compound; symmetry; system; theory; remark; result
Zn₃Ga₂Ge₃N₈; No. 81; C substituting for N (next to 1 Ga, 2 Ge and 1 Zn), 1/16 substitution; HSE06; -; "computed largest gap near EF 1.518 eV; computed HOMO-LUMO energy gap ΔEHL 0.544 eV; net magnetic moment of the simulation cell (spin only) 1 μ_B; highest spin magnetic moment among all atomic sites 0.388 μ_B"
Fe₂Ge; -; film, in (101̄0) orientation,, ~11 Å thick, outermost Fe replaced by Pt; r2SCAN; -; net magnetic moment μ 1.36 Bohr magnetons per atom
Au₃Cu₂; No. 139; Pt substituting for Cu, 1/10 substitution; MACE-MPA-0 (machine-learned potential); -; substitution energy 0.12 eV
BiIn2SbTe6; -; neutral Te vacancy (site 1 of 6) in a sheet, 20-atom cell, from the pure elements; LDA; doubtful: it includes the strain energy of another functional's geometry; defect formation enthalpy ΔHf 1.26 eV
MgScNi; No. 123; -; SevenNet-0 (machine-learned potential); doubtful: it relaxed to a cell whose proportions differ from the given one's by over 8%; minimum optical phonon frequency ω_min at the Γ point (imaginary modes negative) 77.18 1/cm
Ba₂AgPd₃Zn₄; No. 21; -; SevenNet-0 (machine-learned potential); -; atomic volume 22.6 Å³/atom
Ta₆CN₅; No. 38; -; vdW-DF-C09; -; average DOS within approximately ±0.4 eV of the Fermi level 0.126 states/eV per atom
Sc3Si; Pnma; (001) surface, 8.4 Å film; PBEsol; -; γ_surf 1.48 J/m^2
IrNi₁₄Ga; No. 38; neutral Ir antisite on the Ni site (site 6 of 7), 48-atom simulation cell, with respect to the elemental phases; r2SCAN; doubtful; defect formation enthalpy ΔHf 0.44 eV
CaAgNi₄; No. 119; -; SevenNet-0 (machine-learned potential); -; "Hill-averaged shear modulus GH 40.90 GPa; E_Hill 109.8 GPa; elastic stiffness c11 159.6 GPa; elastic stiffness c12 93.64 GPa; elastic stiffness c44 47.25 GPa; Poisson's ratio νH in the Hill approximation 0.342"
Cs₂InCrI₆; No. 225; neutral In vacancy, 40-atom simulation cell; r2SCAN; "not the ground state; doubtful: the moment doesn't fit the electron count, so bands are partly filled on this k-mesh"; "computed largest gap near EF 0.371 eV; computed HOMO-LUMO energy gap ΔEHL 0.000 eV"
Ru6ZnSi5; C2/m; As substituting for Si (site 1 of 3), 1 in 10; r²SCAN+rVV10; -; average DOS within approximately ±0.4 eV of the Fermi level 0.250 states/eV per atom
Mn5Si3; P63/mcm; Cu substituting for Mn (15-fold site), 1 in 20; HSE06; doubtful; substitution energy -25.73 eV
NbPt7; C2/m; -; HSE06; -; average DOS within approximately ±0.4 eV of the Fermi level 0.546 states/eV per atom
A15 V₃Al; -; -; HSE06; -; "average DOS within approximately ±0.4 eV of the Fermi level 0.715 states/eV per atom; spin polarization ratio near the Fermi energy -46.42 %; highest spin magnetic moment among all atomic sites 0.566 μ_B"
Mg₃Pt₃Zn₂; No. 193; Ga substituting for Zn, 1/8 substitution; r²SCAN+SOC; doubtful: it includes the strain energy of another functional's geometry; substitution energy -0.12 eV
Ba6IrO2; C2/m; Sr substituting for Ba (next to 3 O), 1 in 18; rev-vdW-DF2; -; substitution energy -0.07 eV
VMo₁₁; No. 71; (001) facet, film thickness 19.8 Å; HSE06; -; workfunction 4.60 eV
MoW₂O₈; No. 38; Nb substituting for W (7-fold site), 1/6 substitution; r2SCAN; -; average DOS within approximately ±0.4 eV of the Fermi level 0.217 states/eV per atom
NaSrLaF₆; No. 143; neutral interstitial H, 27-atom simulation cell; PBEsol; -; maximum displacement of a host atom from its unrelaxed position 0.318 angstrom
Y3Sc2GaSe6; Cm; -; MS0; -; average DOS within approximately ±0.4 eV of the Fermi level 0.460 states/eV per atom
orthorhombic Pt₃Si; -; (001) facet, film thickness 13.8 Å; BEEF-vdW; -; workfunction 5.29 eV
ScAl₂B₆; No. 191; neutral B vacancy, 54-atom simulation cell, with respect to the elemental phases; r2SCAN; -; defect formation enthalpy ΔHf 2.58 eV
β-FeB₄O₇; -; Mn substituting for Fe, 1/4 substitution; LDA+U; -; "net magnetic moment of the simulation cell (spin only) 17 μ_B; highest spin magnetic moment among all atomic sites 4.507 μ_B"